First-principles data

compound  symmetry  case  functional  remark  E_f [eV atom⁻¹]  experimental value
Sn5Si3C2  Cm  -  GGA-PBE  -  0.4  -
ScIrSi3  I4mm  -  GGA-PBE  -  -0.6  -
Na2Mn3GaO8  C2/c  -  PBE+U  -  -2.0  -
Na2TaNbO6  Pm  -  GGA-PBEsol  -  -2.7  -
MgZn2O3  P3m1  -  SevenNet-0 (machine-learned potential)  -  -1.9  -
In2GaSb3  P3m1  -  MS2  doubtful: it includes the strain energy of another functional's geometry  -0.1  -
VZn2Ge  P4/mmm  -  r²SCAN  doubtful  0.0  -
SrVS3  P63/mmc  -  MACE-MPA-0 (machine-learned potential)  -  -1.3  -
MgS2  R-3m  initial space group R-3m  PET-MAD-S 1.6 (machine-learned potential)  -  -1.1  -
PdCoOSe  R3m  -  WC  doubtful: it includes the strain energy of another functional's geometry  -0.4  -
GaSb2P2As  P3m1  -  DFT-LDA  -  0.2  -
NaO  P-62m  -  LAK  -  -1.3  formation enthalpy -510.9 kJ/mol for Na2O2 (298 K)
CuZrN2  R-3m  -  MACE-MPA-0 (machine-learned potential)  -  -0.5  -
Pb2SSe  Amm2  -  rev-vdW-DF2  -  -0.6  -
LaAgO2  P-6m2  -  SevenNet-0 (machine-learned potential)  -  -2.0  -
Eu2Zn5Sb  Cmcm  -  PBE+U  -  -0.4  -
K2MoCl6  Fm-3m  -  SCAN  doubtful: it includes the strain energy of another functional's geometry  -1.7  formation enthalpy -1475 kJ/mol, or -1.699 eV/atom (single crystal, 298 K)
LaSiGeNbO8  I-4m2  -  DFT-LDA  -  -2.9  -
Pb2HfSnO6  P4/mmm  -  GGA-PBE  -  -2.0  -
Sc3C2F  P-3m1  -  WC  -  -1.4  -
ZrHfSe4  P-3m1  -  PET-MAD-S 1.6 (machine-learned potential)  doubtful: it includes the strain energy of another functional's geometry  -1.5  -
Cu4VO4  P-1  -  PBE+U  -  -1.2  -
InBiSeTe2  R3m  -  rVV10  -  -0.3  -
ZrSi  Cmmm  -  r²SCAN  -  -0.6  ZrSi (FeB type, Pnma): formation enthalpy -37 kcal/mol (298 K)
HfTiNbN3  Cmmm  -  r²SCAN  doubtful: it includes the strain energy of another functional's geometry  -1.7  -
BCT-ZnO  -  -  r2SCAN+D3(BJ)  -  -1.6  ZnO (zincite, P63mc): formation enthalpy -348.28 kJ/mol, or -1.8048 eV/atom (298 K)
Cs2AuBr4  I4/mmm  -  GGA-PBE  doubtful: it includes the strain energy of another functional's geometry  -1.2  -
EuCu2GeSe4  P3121  -  PBE+U  -  -0.9  -
ZrTeSe5  Amm2  -  GGA-PBEsol  -  -0.3  -
In2NP  P3m1  -  DFT-LDA  -  -0.1  -
Au3Ag3In2Sn  P3m1  -  vdW-DF-cx  -  0.1  -
L12 TaRh3  -  -  GGA-PBEsol  -  -0.6  -